Simulation summary

| Crystal | Symmetry | Case | Method | Result |
|---|---|---|---|---|
| first activated complex in the rupture of the Si–N linkage of Si(OH)3-NHSiH3 (cluster representing silicon nitride) by H2O with the participation of H3PO4 in the aqueous phase | - | 3 further explicit waters, etchant at 1 mol/L, associative path; at this point: Si-O forms | B3LYP-D4/C-PCM | Si-N distance (bond to the leaving group) 1.876 Å; magnitude of the imaginary frequency 145 cm-1; Si-O distance (forming bond) 2.309 Å; angle between the forming bond and the bond to the leaving group 176 degrees |
| monoclinic hafnium oxide | P21/c | Fe_Hf, charge -1, spin 5/2, about C1 symmetry, nucleus: Fe with 6 O at 1.96 to 2.30 Å, part of the defect and with the most spin | HSE06 | net spin on the atom (in its Voronoi cell) 4.311 electrons; net s spin on the atom (in its PAW sphere) 0.013 electrons; net p spin on the atom (in its PAW sphere) 0.023 electrons; net d spin on the atom (in its PAW sphere) 4.223 electrons |